vdW-DF-cx run on ordered Cd0.2Hg0.8Se0.8Te0.2 in I-4m2, (100) surface, film 6.6 angstroms in thickness finished: electron affinity (EA) = 4.67 eV
PBEsol run on TiSiC2 in P3m1, (11-20) surface, 8.1 Å film finished: electron affinity (EA) = 3.40 eV
PBEsol run on ordered CdS0.2Se0.4Te0.4 in Cm, (010) surface, film 4.4 angstroms in thickness finished: electron affinity (EA) = 3.64 eV
SCAN+rVV10 run on LiVSe2 in R3m, (11-20) surface, film 16.8 angstroms in thickness finished: electron affinity (EA) = 4.35 eV
r2SCAN+D3(BJ) run on Ga3AlBAs5 in Imm2, (100) surface, film 3.8 angstroms in thickness finished: electron affinity (EA) = 3.78 eV
MGGAC run on molybdenum(IV) oxide, thin (111)-oriented layer, thickness of about 8 Å, with substitution of the outermost O by S (remark: doubtful) finished: electron affinity (EA) = 5.87 eV
HSE12 run on diarsenic trioxide, atomically thin sheet finished: electron affinity (EA) = 1.59 eV
r2SCAN run on BaH4O2Br2 in C2/c, (001) surface, film 7.6 angstroms in thickness finished: electron affinity (EA) = 1.58 eV
r2SCAN run on aluminium niobate in P21212, (010) surface, film 7.4 angstroms in thickness finished: electron affinity (EA) = 3.97 eV
LDA run on Ga2S2Te in Cc, (010) surface, 13.9 Å film finished: electron affinity (EA) = 4.72 eV
PBEsol run on LiSrP in P-6m2, (11-20) surface, 10.6 Å film finished: electron affinity (EA) = 2.69 eV
PBEsol run on NaAgN2O4 in Fdd2, (100) surface, film 3.8 angstroms in thickness finished: electron affinity (EA) = 3.50 eV
HSE12s run on Y2GeCl2 in R-3m, sheet, 3 layers finished: electron affinity (EA) = 3.99 eV
HSEsol+SOC run on ZnInAsTe in R3m, (11-20) surface, 8.6 Å film finished: electron affinity (EA) = 3.79 eV
MVS run on GeO in Imm2, sheet, 1 layer finished: electron affinity (EA) = 3.09 eV
PBEsol run on V2Cr2GaSe8 in Imm2, (110) surface, film 5.0 angstroms in thickness finished: electron affinity (EA) = 5.00 eV